Calculated properties

Compound	Space group	System	Method	Remark	Result
Ba2SrZr2PbO9	P-3m1	-	mBEEF	doubtful: the cell and its end members may not have kept one structure	E_mix (ref. Ba3Zr2PbO9 and Sr3Zr2PbO9, both P-3m1) 0.093 meV/atom
CsScTl2Cl6	R3	barium replacing cesium, 1-in-4 replacement	PBEsol	-	total spin magnetic moment of the cell 1 μ_B; highest spin magnetic moment among all atomic sites 0.187 μ_B
Ti3Bi	C2/c	-	optB88-vdW	-	DOS near EF (about ±0.4 eV) 1.107 states/eV per atom
BaBiSe3	P-1	neutral selenium-on-bismuth antisite, vs. pure elements, 30 atoms/cell	PBEsol	doubtful: the cell isn't fully relaxed	defect formation energy 1.63 eV